When the reaction [Rh(H₂O)₆]³⁺ + C₂H₈N₂ ⇌ [Rh(C₂H₈N₂)(H₂O)₄]³⁺ + 2 H₂O in aqueous solution (ligand, in any protonation state: ethylenediamine) is calculated with PBE0-D3(BJ)/SMD//B3LYP-D4 with no outer waters (remark: the same calculation in ωB97M-V/SMD missed its lab check; the method's mean absolute error on like measurements is 10.0 log units), the log10 of the binding constant at 25 °C is 35.1.

We ran r²SCAN-D4/SMD//B3LYP-D4 with no outer waters on coordination of the CH₂N₅⁻ anion to [Pt(CH₃N₅)(OH)(H₂O)₂]⁺ in water to yield neutral [Pt(CH₂N₅)₂(H₂O)₂] and release one H₂O (ligand, in any protonation state: 5-aminotetrazolate) (remark: the same calculation in ωB97M-V/SMD missed its lab check; the method's mean absolute error on like measurements is 10.1 log units) and found that its log10 of the binding constant at 25 °C is 14.3.